Computed values

According to r2SCAN+rVV10, the reaction Si-O + CH3OH → Si-OCH3 + H-O of one molecule with one Si-O bond in amorphous SiO2 with one OH group to six Si (modelled as Si36O75H6) (at one 1.62 Å bond picked as typical, with the attacked Si bonded to 4 O, and the leaving O to 2 Si at an angle of 128° to the bond, at the transition state) (remark: the glass is a bond-switching model; the highest of 2 saddles; a higher saddle may lie on the way) has a distance from the attacked Si to the leaving O of 2.07 Å, a distance from the attacked Si to the molecule's O of 1.66 Å, a distance from the molecule's O to the transferred H of 2.42 Å and a distance from the leaving O to the transferred H of 0.97 Å.
According to r2SCAN+rVV10, the reaction Si-O + CH3OH → Si-OCH3 + H-O of one molecule with one Si-O bond in amorphous silicon oxycarbide with 9% C and no H (modelled as Si42C10O64) (at one 1.68 Å bond picked for a low product, with the attacked Si bonded to 3 O and 1 C, and the leaving O to 2 Si at an angle of 125° to the bond, with the molecule beside it, before it reacts) (remark: the glass is a bond-switching model) has a distance from the attacked Si to the leaving O of 1.77 Å, a distance from the attacked Si to the molecule's O of 1.97 Å, a distance from the molecule's O to the transferred H of 0.98 Å and a distance from the leaving O to the transferred H of 2.40 Å.
According to r2SCAN+rVV10, the reaction Si-O + HCl → Si-Cl + H-O of one molecule with one Si-O bond in non-crystalline Hf$_2$Si$_2$O$_5$N$_2$ (at one 1.6 Å bond picked for a low transition state and for a low product, with the attacked Si bonded to 3 O and 1 N, and the leaving O to 1 Si and 1 Hf at an angle of 137° to the bond, with the molecule beside it, before it reacts) (remark: a learned potential made the glass) has a distance from the attacked Si to the leaving O of 1.60 Å, a distance from the attacked Si to the molecule's Cl of 3.12 Å, a distance from the molecule's Cl to the transferred H of 1.30 Å and a distance from the leaving O to the transferred H of 2.79 Å.